Calculated properties

r²SCAN+rVV10 predicts that the (0001) surface of Mg2IrGa (P63/mmc) has an electron work function of 3.16 eV. r2SCAN gives a (2 0 1) slab of ZrMo2O8 (zirconium molybdate) (P4/nnc) (remark: perhaps lowered by a distortion) a surface energy per unit area of 0.42 J/m2. r²SCAN+rVV10 gives Cs12Cd6Te11 (Cm) a mass density of 4.67 g/cm^3, an E_hull (compound itself excluded from the hull) of 37 meV atom⁻¹ and a cohesive energy Ec of 2.58 eV atom⁻¹. r²SCAN+U gives SmNiO3 (samarium nickelate) (R-3) a shear modulus μ of 84 GPa and a modulus of elasticity of 219 GPa.